Calculated properties

rVV10 predicts that MgZnPb2Br8 (space group C2/m) (-1.5% uniaxial strain along [010]) has a frequency of the lowest Γ-point optical mode (negative values denote imaginary frequencies) of 27.71 cm^-1.
HSE06 predicts that Al₃Ir₂PdTi₃ (space group P6̄2m, #189) has a frequency of the lowest Γ-point optical mode (negative values denote imaginary frequencies) of 101.5 cm^-1.
MACE-MPA-0 (machine-learned potential) gives Mn2AlB2 MAB phase (space group Cmmm) (+1% biaxial strain in the (001) plane) a frequency of the lowest Γ-point optical mode (negative values denote imaginary frequencies) of 185.2 cm^-1.
r2SCAN gives AsGa₅Sb₄ (space group Imm2, #44) a frequency of the lowest Γ-point optical mode (negative values denote imaginary frequencies) of 51.81 cm^-1, an orientation-averaged phonon thermal conductivity at room temperature of 20.58 W/mK and a directionally averaged lattice thermal conductivity at room temperature without isotope scattering of 20.92 W/mK.
HSE06 predicts that Ag₂S₄SiSr (space group I222, #23) has a frequency of the lowest Γ-point optical mode (negative values denote imaginary frequencies) of 20.39 cm^-1.
PBEsol gives InTi₃Zn₂ (space group Cmmm, #65) a frequency of the lowest Γ-point optical mode (negative values denote imaginary frequencies) of 122.1 cm^-1.
PET-MAD-S 1.6 (machine-learned potential) gives CsO₂Sc (space group R3̄m, #166) a frequency of the lowest Γ-point optical mode (negative values denote imaginary frequencies) of 72.69 cm^-1, an orientation-averaged phonon thermal conductivity at room temperature of 6.997 W/mK, a κ_lat ⊥ c at room temperature of 7.432 W/mK, a c-axis phonon thermal conductivity κph at room temperature of 6.127 W/mK and a directionally averaged lattice thermal conductivity at room temperature without isotope scattering of 6.997 W/mK.
HSE06 gives BeGeHgTe₄ (space group I4̄, #82) a frequency of the lowest Γ-point optical mode (negative values denote imaginary frequencies) of 46.13 cm^-1.
SevenNet-l3i5 (machine-learned potential) gives famatinite Cu₃S₄Sb (-1% strain applied along the [100] axis) a frequency of the lowest Γ-point optical mode (negative values denote imaginary frequencies) of 59.30 cm^-1.
HISS predicts that chalcopyrite copper gallium diselenide ((100) biaxial strain, ε = +1%) has a frequency of the lowest Γ-point optical mode (negative values denote imaginary frequencies) of 68.58 cm^-1.
r2SCAN predicts that As₂BaO₁₁V₂ (space group R3̄m, #166) (constrained to the BaTa₂As₂O₁₁ lattice) has a frequency of the lowest Γ-point optical mode (negative values denote imaginary frequencies) of -580.3 cm^-1.
PET-OMAD-S (machine-learned potential) predicts that In2Ga2N3As (space group Pmm2) has a frequency of the lowest Γ-point optical mode (negative values denote imaginary frequencies) of 60.91 cm^-1.
PBEsol+D3 gives BaSrTe₂ (space group R3̄m, #166) (+3% strain applied along the [112̄0] axis) a frequency of the lowest Γ-point optical mode (negative values denote imaginary frequencies) of 82.64 cm^-1.
HSE06 gives PtS (space group P42/mmc) (-1.5% uniaxial strain along [100]) a frequency of the lowest Γ-point optical mode (negative values denote imaginary frequencies) of 112.5 cm^-1.
PET-OMAD-S (machine-learned potential) gives Pb7Sn3 (space group C2/m) a frequency of the lowest Γ-point optical mode (negative values denote imaginary frequencies) of 23.79 cm^-1.
SevenNet-l3i5 (machine-learned potential) gives AgCa₃Sn₂ (space group P4/mmm, #123) a frequency of the lowest Γ-point optical mode (negative values denote imaginary frequencies) of 45.84 cm^-1.